Relaxed structures from a DFT study of the aqueous cleavage of the Sn-O bond of Sn(OH)3-OSn(OH)3 (a cluster model of SnO2) by H2SO4; 3 further explicit waters, its parts already together

They can include metastable forms and fragments. Learned potentials proposed many of the starting structures.

An intermediate (14 H, 14 O, 1 S and 2 Sn atoms, singlet), relaxed in B3LYP-D4 in a continuum of water:
31
pbc="F F F"
O -1.462 0.45 -3.87
Sn -1.057 0.043 -1.954
O -2.837 -0.761 -1.537
O -0.072 -1.864 -2.114
O -0.785 -0.468 0.309
Sn 1.324 -1.026 1.455
O 2.043 0.638 0.333
O 3.096 -1.138 2.374
O 1.577 -2.167 -0.215
O -1.188 1.713 1.564
S -0.022 1.875 2.491
O 0.493 0.448 2.76
O -0.424 2.449 3.76
O 1.056 2.621 1.821
O -1.652 2.023 -1.123
O 0.181 -2.43 2.311
O 0.827 0.772 -1.87
H -0.685 0.808 -4.329
H -3.4 -0.747 -2.329
H -0.676 -2.627 -2.125
H 1.854 1.498 0.8
H 3.079 -1.809 3.075
H 1.577 0.707 -0.588
H -1.105 0.328 0.862
H 0.619 -2.028 -1.349
H -2.597 2.234 -1.225
H -1.445 2.14 -0.16
H -0.267 -2.08 3.098
H -1.384 -1.208 0.526
H 0.856 1.691 -2.182
H 2.477 -2.084 -0.57

The products' complex (14 H, 14 O, 1 S and 2 Sn atoms, singlet), relaxed in B3LYP-D4 in a continuum of water:
31
pbc="F F F"
O -2.468 2.184 -2.609
Sn -1.651 0.348 -2.438
O -2.593 -0.407 -4.022
O -0.598 -1.579 -2.288
O -2.29 -0.094 -0.578
Sn 1.441 -0.595 1.081
O 1.393 1.14 -0.147
O 3.421 -0.84 1.125
O 1.133 -1.874 -0.446
O 0.997 2.584 4.174
S 0.519 1.928 2.97
O 1.487 0.737 2.698
O 0.575 2.794 1.775
O -0.827 1.339 3.132
O 1.273 -2.184 2.615
O -0.673 -0.601 1.337
O 0.238 1.048 -2.432
H -3.356 2.14 -3.001
H -2.332 -1.325 -4.203
H -1.183 -2.353 -2.228
H 1.053 1.916 0.379
H 3.839 -0.221 1.745
H 0.908 1.097 -1.049
H -2.892 0.592 -0.245
H 0.095 -1.674 -1.535
H 0.451 -2.706 2.604
H 2.009 -2.822 2.623
H -0.931 0.059 2.044
H -1.275 -0.408 0.527
H 0.269 1.957 -2.774
H 1.97 -2.179 -0.833
